We ran DFT (r2SCAN) on cubic Ta₂WRu [#225] and found that its B_0 is 268 GPa.
When the (116) face of tetragonal Rh₄Zn₃Sb [#139] is calculated with DFT (r2SCAN), the workfunction is 4.6 eV.
When the (001) surface of HfZrSb [Pnma] is calculated with DFT (r2SCAN), the surface energy per unit area is 1.5 J/m².
We ran DFT (r2SCAN) on orthorhombic Zn₃CrN₄ [#31] and found that its ρ is 5.60 g cm⁻³, its energy relative to competing phases is -36 meV/atom and its cohesive energy of the solid is 3.65 eV per atom.